DFT results

According to rev-vdW-DF2, CaSbTe3Tl [C2/m] has a density of 6.24 g/cm³ and an energy above competing phases of 20 meV/atom.
According to r2SCAN, Al3Ga2Pd3Si [Imm2] has a density of 6.24 g/cm³, an energy above competing phases of 90 meV/atom, a cohesive energy of 4.24 eV/atom and a states at Fermi level of 0.33 per eV per atom.
At the r2SCAN+rVV10 level, GaAl2AsSe3 [Cm] shows a density of 4.28 g/cm³, an energy above competing phases of 47 meV/atom and a cohesive energy of 3.89 eV/atom.
According to r2SCAN, BaO6PbTi2 [R3m] has a density of 6.96 g/cm³, an energy above competing phases of 8 meV/atom and a cohesive energy of 6.09 eV/atom.
According to r2SCAN, CLu2Pb [P6_3/mmc] has a density of 11.25 g/cm³, an energy above competing phases of -70 meV/atom, a cohesive energy of 5.46 eV/atom and a states at Fermi level of 0.39 per eV per atom.
According to r2SCAN+rVV10, Ba2Pt3 [Cmce] has a density of 11.54 g/cm³, an energy above competing phases of -19 meV/atom, a cohesive energy of 5.44 eV/atom and a states at Fermi level of 0.26 per eV per atom.
According to r2SCAN+rVV10, Mn3S2Se [Imm2] has a density of 3.86 g/cm³, an energy above competing phases of 12 meV/atom and a cohesive energy of 4.24 eV/atom.
According to r2SCAN, F7GeLu [P2_1/c] has a density of 5.54 g/cm³, an energy above competing phases of -92 meV/atom and a cohesive energy of 5.00 eV/atom.
At the PBE level, O2Pd [R-3m] shows a density of 5.42 g/cm³, an energy above competing phases of -64 meV/atom and a cohesive energy of 3.69 eV/atom. Measurements on O2Pd (rutile, P42/mnm) find a density of 7.44 g/cm³ (powder, pycnometric).
At the r2SCAN level, BClLi4N2 [P4/mmm] shows a density of 1.61 g/cm³ and an energy above competing phases of 24 meV/atom.
At the r2SCAN level, Mo11V [Immm] shows a density of 9.92 g/cm³, an energy above competing phases of 1 meV/atom, a cohesive energy of 5.59 eV/atom and a states at Fermi level of 0.54 per eV per atom.
According to r2SCAN, ThPd2Tl [Fm-3m] has a density of 12.61 g/cm³, an energy above competing phases of 101 meV/atom, a cohesive energy of 4.67 eV/atom and a states at Fermi level of 0.87 per eV per atom.
According to r2SCAN, AgBiF8Pb [I-4] has a density of 6.53 g/cm³, an energy above competing phases of 70 meV/atom and a cohesive energy of 3.45 eV/atom.
At the r2SCAN level, hcp Mo shows a density of 9.98 g/cm³, a cohesive energy of 5.13 eV/atom and a states at Fermi level of 1.141 per eV per atom. Experimentally, Mo (Im-3m) has a cohesive energy of 658 kJ/mol, or 6.82 eV per atom (atomisation enthalpy). Experimentally, Mo (bcc, Im-3m) has a density of 10.22 g/cm³ (293 K).
At the r2SCAN+rVV10 level, AlSbSe2Zn2 [Pmn2_1] shows a density of 4.93 g/cm³ and a cohesive energy of 3.16 eV/atom.
According to r2SCAN+rVV10, KS4Sn2 [R-3m] has a density of 3.58 g/cm³, an energy above competing phases of 47 meV/atom, a cohesive energy of 3.62 eV/atom and a states at Fermi level of 0.33 per eV per atom.